Computed values

r2SCAN+rVV10 predicts that Cu6Te3S in P222 has a volume of 18.4 Å3/atom.

DFT-r2SCAN predicts that orthorhombic AsSe$_3$Si$_2$Zr$_3$ in Pmmn has a net spin moment of 0.00 μB/atom.

DFT-r2SCAN gives tetragonal ordered Hf$_{0.5}$Zr$_{0.5}$O$_2$ in I$\bar{4}$m2 a density ρ of 6.51 g/cc, an energy above the convex hull of competing phases of 41 meV per atom and a cohesive energy of 7.63 eV/atom.

the study of adsorption in HSE06+D4 (starting from r2SCAN's structures) predicts that the (001) surface of tetragonal GeP$_2$Sc$_4$Se in P4/mmm has an adsorption energy ΔE_H calculated with HSE06+D4 of -0.02 eV.

DFT-r2SCAN gives triclinic vanadium sulfide V$_{19}$S$_{36}$ in P1 a B$_0$ of 40 GPa.

DFT-PBEsol gives rhombohedral cobalt gallium arsenide CoGaAs in R$\bar{3}$m a volume of 14.7 Å3/atom.

r2SCAN+rVV10 predicts that tetragonal radium tantalum molybdenum arsenide RaTa$_{18}$Mo$_{16}$As$_4$ in P4/mmm has an E$_{surf}$ for the lowest-energy termination of the most easily formed face of 0.81 J m-2.

r2SCAN+rVV10 predicts that orthorhombic lanthanum bismuth nitride La$_3$BiN in Cmcm has a ΔH$_f$ of -1.15 eV/atom.